HSE06 gives N on O's site in monoclinic HfO2 (P21/c) (charge +2, spin 1/2, on the O site with 3 Hf at a mean 2.08 Å, about C1 symmetry, nucleus: Hf with 7 O at 2.03 to 2.26 Å, 3.09 Å from the atom with the most spin) (remark: the isotropic part lacks core polarization) a ¹⁷⁷Hf principal hyperfine coupling constant (smallest in magnitude) of 21.8 MHz, a ¹⁷⁷Hf A-tensor eigenvalue of intermediate magnitude of 22.2 MHz and a ¹⁷⁷Hf principal hyperfine coupling constant (largest in magnitude) of 29.8 MHz.